First-principles data

Calculations on an In atom (bonded to 6 O; 3.44 Å from the defect) at interstitial H (charge -1; as H on metal; nearest metals In at 1.9 Å, In at 2.0 Å, Zn at 2.7 Å, In at 3.2 Å and In at 3.4 Å) in amorphous In-Zn mixed oxide with a molar In-to-Zn ratio of 5:1 with HSE06 on r²SCAN geometries (remark: such values missed their lab check, which had only other elements; a learned potential made the glass; usually not the lowest form at this charge) yield a C_Q(¹¹⁵In) of 173 MHz.
With LAK on r²SCAN geometries, we obtain for an In atom (bonded to 5 O; 2.64 Å from the defect) at interstitial H (charge +1; as a hydroxyl; nearest metals In at 2.6 Å, In at 2.6 Å, In at 2.7 Å, Zn at 2.8 Å and Zn at 2.9 Å) in amorphous In-Zn mixed oxide with a molar In-to-Zn ratio of 2:1 (remark: such values missed their lab check, which had only other elements; a learned potential made the glass) a C_Q(¹¹⁵In) of -338 MHz.
With LAK on r²SCAN geometries, we obtain for an In atom (with a share of the trapped electrons; neighbours O at 2.16, 2.21 and 2.48 Å; nearest metal In at 2.97 Å; 3.63 Å from the defect) at an O vacancy holding one H (charge -1; as H on metal; the missing O was bonded to 1 In, 2 Ga and 1 Zn; nearest metals Ga at 1.8 Å, Ga at 2.2 Å, In at 2.5 Å, Ga at 3.0 Å and Zn at 3.2 Å) in amorphous In-Ga-Zn-O (In:Ga:Zn = 3:2:1) (remark: such values missed their lab check, which had only other elements; a learned potential made the glass; it may ionize in a larger cell; metals trap two of the electrons, and in HSE06 such forms are almost never as stable as charge +1; includes a lasting rearrangement of the glass) a C_Q(¹¹⁵In) of 333 MHz and a quadrupolar asymmetry of 0.64.
With LAK on r²SCAN geometries, we obtain for an In atom (with a share of the trapped electrons; neighbours O at 2.07, 2.19, 2.39, 2.43 and 2.49 Å; nearest metal Ga at 2.71 Å; 2.65 Å from the defect) at interstitial H (charge -1; as a hydroxyl; nearest metals Ga at 2.3 Å, Ga at 2.4 Å, In at 2.6 Å, In at 2.8 Å and Ga at 3.0 Å) in amorphous In-Ga mixed oxide with a molar In-to-Ga ratio of 2:1 (remark: such values missed their lab check, which had only other elements; a learned potential made the glass; it may ionize in a larger cell; metals trap two of the electrons, and in HSE06 such forms are almost never as stable as charge +1; includes a lasting rearrangement of the glass) a C_Q(¹¹⁵In) of -417 MHz and a quadrupolar asymmetry of 0.77.
Calculations on an In atom (bonded to 5 O; 3.47 Å from the defect) at an O vacancy (charge +2; the missing O was bonded to 2 In and 1 Zn; nearest metals Zn at 1.7 Å, In at 2.5 Å, In at 2.6 Å, In at 3.4 Å and In at 3.5 Å) in amorphous In-Ga-Zn oxide (In:Ga:Zn = 10:1:1) with HSE06 on r²SCAN geometries (remark: such values missed their lab check, which had only other elements; a learned potential made the glass; the sign means little, as η is near 1) yield a C_Q(¹¹⁵In) of 104 MHz.
With LAK on r²SCAN geometries, we obtain for an In atom (bonded to 6 O at 2.08 to 2.41 Å) in amorphous In-Ga-Zn-O (In:Ga:Zn = 2:1:3) (quenched, defect-free, sample ID 3) (remark: such values missed their lab check, which had only other elements; a learned potential made the glass) a C_Q(¹¹⁵In) of 195 MHz.
Calculations on an In atom (with a share of the trapped electrons; neighbours O at 2.16, 2.18, 2.21, 2.32 and 2.43 Å; nearest metal In at 2.83 Å; 2.75 Å from the defect) at interstitial H (charge -1; as a hydroxyl; nearest metals In at 2.5 Å, In at 2.6 Å, In at 2.8 Å, In at 2.8 Å and In at 3.0 Å) in In2O3 in the amorphous state with r²SCAN (remark: such values missed their lab check, which had only other elements; a learned potential made the glass; it may ionize in a larger cell; metals trap two of the electrons, and in HSE06 such forms are almost never as stable as charge +1; includes a lasting rearrangement of the glass) yield a C_Q(¹¹⁵In) of -141 MHz and a quadrupolar asymmetry of 0.79.